DFT results

Calculations on NaCaLuF6 in P3 with DFT-r2SCAN yield a lowest ω_opt(Γ) (< 0 if imaginary) of 74.04 1/cm, a mean high-frequency relative permittivity of 2.313, a n∞ (orientational average) of 1.521 and a birefringence (ne − no) of 0.027.
With DFT-r2SCAN, we obtain for CdSiAsP in I212121 a lowest ω_opt(Γ) (< 0 if imaginary) of 58.65 1/cm, a mean high-frequency relative permittivity of 10.41 and a n∞ (orientational average) of 3.227.
Calculations on CaNiSi2 in R3m with DFT-PBEsol yield a lowest ω_opt(Γ) (< 0 if imaginary) of 156.7 1/cm, a basal-plane resistivity due to electron-phonon scattering at 300 K of 19.66 uOhm cm, a ρc (phonon-limited, 300 K) of 48.26 uOhm cm, an electron-phonon coupling parameter of 0.396 and an electron mean free path λ (300 K) of 8.688 nm.
Calculations on BaPb2V6O18 in C2 (+3% shear strain between [001] and [010]) with DFT-r2SCAN yield a lowest ω_opt(Γ) (< 0 if imaginary) of 31.03 1/cm.
Calculations on alpha-GeSe in Pnma with BEEF-vdW yield a lowest ω_opt(Γ) (< 0 if imaginary) of 17.26 1/cm.
Calculations on ZnPt2In in Pmm2 (+1% biaxial strain in the (010) plane) with HSE12 yield a lowest ω_opt(Γ) (< 0 if imaginary) of 44.90 1/cm.
With DFT-HSE06, we obtain for MgPt2Ni in Cmmm a lowest ω_opt(Γ) (< 0 if imaginary) of 63.10 1/cm.
Calculations on PdNiF6 in R-3 with DFT-r2SCAN yield a lowest ω_opt(Γ) (< 0 if imaginary) of 161.3 1/cm.